Computed values

CeGaO₃ (No. 62) | r2SCAN+U | hole effective mass along the c axis 15 mₑ | effective hole mass parallel to b 19 mₑ | m*h,a 25 mₑ